- rhombohedral KO3Br (11-20) (space group No. 160), 9.1 Å film: PET-OMat-S (machine-learned potential) γ_surf 0.11 J m-2
- tetragonal Pd8Ba4PN3Sb4 (space group No. 107): PET-OMat-S (machine-learned potential) volume 22.0 Å³/atom
- rock-salt YN (space group Fm-3m), (001) surface, 14.6 Å film: r²SCAN ionization energy 3.34 eV
- MgCdSTe (space group P3m1), (11-20) surface, 4.3 Å film: HSE06@PBE computed direct band gap 3.595 eV
- cubic Li4BrCl3 (space group No. 221): r²SCAN static dielectric constant 18.1
- monoclinic MnCdO2 (space group No. 12), neutral V(Mn) center, 32-atom cell: GGA-PBE average displacement of first-nearest-neighbor atoms away from the defect site 0.232 Å, greatest distance moved by any host atom 0.312 Å
- W2MoSi6 (space group C222), (001) surface, 6.6 Å film: HSE03 workfunction 4.37 eV
- orthorhombic Al2Ga2As3P (space group No. 42): GFN1-xTB (tight binding) highest phonon frequency at q = 0 for the cell used in the calculation 382.1 cm⁻¹, ΔE_mix vs. P-4m2 GaAlP2 and P-4m2 GaAlAs2 -18.52 meV/atom
- BAlSb2 (space group R3m): GGA-PBE lattice parameter a 4.048 Å, c 20.41 Å, ρ 4.838 g/cm3, mean NN distance 2.405 Å, minimum interatomic distance 2.298 Å
- tetragonal GaAlN2 (100) (space group No. 115), 11.0 Å film: PBE0 ionization energy 6.72 eV
- tetragonal CdO (100) (space group No. 136), 12.2 Å film: GGA-PBEsol ionization energy 5.67 eV
- orthorhombic Co2Fe2Mn (010) (space group No. 44), 3.5 Å film: MEAM (force field) γ_surf 2.03 J m-2
- FeCo3PtNi3 (space group P-4m2), Mn substituting for Co (next to 4 Co, 4 Ni and 4 Pt), 1 in 12: GGA-PBEsol substitution energy -0.07 eV
- Cd3F2Cl4 (space group I4/mmm): PBE+D3 formation energy -1.35 eV per atom
- orthorhombic Zn2SSe (space group No. 31), Br(S) center, 1 in 8: r²SCAN computed largest gap near EF 1.996 eV, computed energy of the lowest unoccupied state relative to the highest occupied state 0.000 eV
- trigonal Al3NiPt (11-20) (space group No. 156), 8.2 Å film: WC (remark: doubtful: it includes the strain energy of another functional's geometry) γ_surf 1.81 J m-2
- trigonal Zn2MgS2Se (space group No. 156), As(Se) center, under +1.5% of biaxial strain in the (0001) plane (on the ordered crystal's own axes), 1 in 4: PET-OMat-S+D3(BJ) (machine-learned potential) substitution energy 2.03 eV
- rhombohedral Zn4MgS5 (space group No. 160): PET-OMat-S (machine-learned potential) isotropic shear modulus μ (Hill approximation) 30.07 GPa, E_Hill 78.33 GPa, elastic constant C11 109.8 GPa, elastic constant C12 49.09 GPa, elastic constant C13 38.25 GPa, elastic constant C33 124.6 GPa
- trigonal AlGa2P3 (space group No. 156): HSE06 computed largest gap near EF 2.274 eV, computed energy of the lowest unoccupied state relative to the highest occupied state 2.274 eV
- Si3C (space group Pmn21), (100) surface, 5.0 Å film: r²SCAN average DOS within approximately ±0.2 eV of the Fermi level 0.170 states/eV per atom
- trigonal NbMnP2 (space group No. 164): GGA-PBE net spin moment 0.50 Bohr magnetons per atom
- orthorhombic VRuO4 (010) (space group No. 65), 9.9 Å film: LDA workfunction 6.43 eV
- monoclinic Sb4S3Se3 (space group No. 10), isolated sheet, 2 layers: PBE+D3(BJ) EA 4.96 eV
- alpha-Ti3C2Si, In(Si) center, 1 in 8: GGA-PBE average DOS within approximately ±0.4 eV of the Fermi level 0.309 states/eV per atom